| crystal | case | functional | remark | result |
|---|---|---|---|---|
| clean Al(111) | Ru atom (bonded to 4 O) of intact adsorbed RuO4, areal coverage of 0.91 per square nanometer | r²SCAN ΔSCF on r²SCAN+rVV10 geometries | not checked against measurements; at best metastable, as a reacted form is lower; less sure for a transition metal in a compound | E_B(Ru 3d5/2) + Φ(adsorbate-free surface) − E_B(Ru 3d5/2 of Ru bonded to 4 O in gas-phase RuO4) -9.59 eV; ruthenium 3d5/2 chemical shift (initial-state part, relative to ruthenium bonded to 4 O in RuO4 vapour, after adding the work function of the surface without adsorbates) -5.38 eV; final-state (FS) term of the Ru 3d5/2 CLS (ref. Ru bound to 4 O in RuO4 gas, adsorbate-free surface WF added) -4.21 eV |
| hydroxylated α-Al2O3(0001), with 15.3 bridging OH per nm² | Ru atom (in a molecule with no bond to the surface; bonded to 10 C) of intact adsorbed (benzene)(1,3-cyclohexadiene)ruthenium, coverage 0.73 per nm² | PBEsol ΔSCF on r²SCAN+rVV10 geometries | not checked against measurements; less sure for a transition metal in a compound | core-level Ru 3d5/2 binding-energy shift (relative to Ru bonded to 10 C in gaseous Ru(C6H6)(chd)) -0.94 eV |
| α-cristobalite SiO2(101) with 4.9 Si-CH3 per nm² | Ru atom (in O4Ru; bonded to 4 O) of reacted RuO4 (turned into CH3O4Ru (with CH3 from the slab, on Si)), coverage 0.61 per nm² | PBEsol ΔSCF on r²SCAN+rVV10 geometries | not checked against measurements; other products may be lower; less sure, as electrons probably drifted into a level that the hole pulls down; less sure for a transition metal in a compound | Ru 3d5/2 binding energy shift relative to Ru bonded to 4 O in gas-phase RuO4 -4.44 eV |